Calculated properties

According to r2SCAN meta-GGA, Rb2Ti4O9 (P63/m) has a mass density of 3.52 g/cm³ and a cohesive energy of 6.11 eV atom⁻¹. According to r2SCAN+rVV10, CdMnTe2 (P-4m2) has a net magnetization of 0.00 μB/atom. At the r2SCAN meta-GGA level, the H interstitial (H(i)) in Ni9Ir2Zn (P-3m1) shows a binding energy (BE) of one additional H atom of -0.17 eV, a relaxation volume Ω_rel of an interstitial hydrogen atom of 1.5 Å³, a M_tot(host cell + one H atom) − M_tot(host cell) of -1.04 Bohr magnetons and a loss of net moment upon insertion of a single hydrogen atom of 1.04 Bohr magnetons. At the DFT (PBEsol) level, BaMg27B48 (P-62m) shows a formation energy of -0.11 eV atom⁻¹.